We ran the study of a defect (r2SCAN+rVV10, against HSE06's band edges) on a F interstitial defect (F_{i}) in BaSn2S3 [P21/m, monoclinic] and found that its E_form (mid-gap Fermi level, growth conditions favoring the defect) is 1.07 eV and its interstitial formation energy at mid-gap (elemental reference) is -3.25 eV.